{"compound": "RbScGeBr6", "space_group": "P312", "system": "(11-20) surface, 14.0 Å film", "method": "HSE06", "electron affinity (EA) [eV]": 3.18}
{"compound": "tetragonal Br1 Cs2 N3", "space_group": "P4/mbm, tetragonal", "system": "(100) facet, t_film = 12.5 Å", "method": "HSE06", "electron affinity (EA) [eV]": 0.88}
{"compound": "rhombohedral Cl1 Sb1 Se1", "space_group": "R3̄m, rhombohedral", "system": "nanosheet, 1 layer thick", "method": "HSE12+SOC", "remark": "doubtful", "electron affinity (EA) [eV]": 5.19}
{"compound": "S1 Te1 W1", "system": "neutral S-site vacancy in a sheet, 36-atom supercell", "method": "HSE06", "electron affinity (EA) [eV]": 3.88}